Computed values

HISS predicts that O_i point defect near the interface of a-HfO2 on a-Al2O3 (host a-Al2O3, depth from interface 1: 1.5 Å, bonded neighbors: 2 O at q = +2, 2 Al and 1 Hf at q = -2) (remark: one site in one model; not converged with the cell's size; the same calculation in HSE06 missed its lab check) has an ε(0/-2) − E_VBM, a-HfO2 of 2.52 eV.
HSE06 on HSE06+D3(BJ) geometries gives a Hf atom (bonded to 6 O at 2.06 to 2.29 Å and 1 Cl at 2.47 Å; bonded to the added Cl; 2.7 Å into the amorphous HfO2 from the interface) at an O dangling bond (backed by two Hf) with Cl in place of the O (charge 0; 0.9 Å into the amorphous HfO2 from the interface) in a stack of a-HfO2/1L-WSe2 heterostructure (remark: one small model of the interface) a ground-state IAO charge of Hf of 1.49 e.
DFT-PBEsol gives interstitial O next to a vacancy of Mo in Al8Mo3 (space group C2/m) (vacancy on the 4i Mo site, cell with β = 101°) (remark: not checked against measurements) a ΔE_f relative to the most stable O site (Al-rich limit set by E_f = 0 for a native defect) of 0.32 eV, a ΔE_f relative to the most stable O site (Mo-rich limit set by E_f = 0 for a native defect) of 1.42 eV and an E_f − E_f,min for O sites at mid-range chemical potentials of 0.32 eV.
r2SCAN molecular dynamics predicts that the Se PKA in tungsten selenide (WSe2) (2H stacking, CN = 3 (W), 150-atom cell, 0 K, cell parameters from r2SCAN+rVV10, launched about 3° from a bond line, towards the bonded atom, 3° off the nearest bond, 46° to c, miss distance 0.1 Å from the W atom 2.5 Å in front) has a peak kinetic energy of the most energetic secondary recoil for a primary recoil of 6.91 eV of 3.5 eV, a peak kinetic energy of the most energetic secondary recoil for a primary recoil of 11.9 eV of 6.7 eV, a peak kinetic energy of the most energetic secondary recoil for a primary recoil of 17.2 eV of 10.2 eV, a peak kinetic energy of the most energetic secondary recoil for a primary recoil of 20.6 eV of 12.6 eV, a peak kinetic energy of the most energetic secondary recoil for a primary recoil of 24.8 eV of 15.5 eV and a peak kinetic energy of the most energetic secondary recoil for a primary recoil of 29.7 eV of 19.0 eV.